Computed values

Formula  Functional  Remark  Formation energy of the pass-through transition state, referenced to bulk Cu [eV]
single Cu atom on freestanding monolayer 1H-WSe<sub>2</sub> with a V_W defect  r2SCAN+rVV10  this method missed its lab check  -0.86